First-principles data

Calculations on an O atom (neighbours Zn at 2.02 Å (which has 4 O), In at 2.11 Å (5 O), In at 2.12 Å (5 O), In at 2.27 Å (5 O); 2.54 Å from the defect) at an O vacancy (charge +2; the missing O was bonded to 3 In; nearest metals In at 2.1 Å, In at 2.2 Å, In at 2.2 Å, Zn at 3.0 Å and In at 3.2 Å) in amorphous InGaZnO4 with LAK with a full core hole on r2SCAN geometries (remark: such values missed their lab check; a learned potential made the glass) yield an O K-edge absorption onset shift relative to the same atom without the defect of -0.37 eV and an E_centroid(with defect) − E_centroid(without defect) for the same atom's O K-edge absorption of -0.36 eV.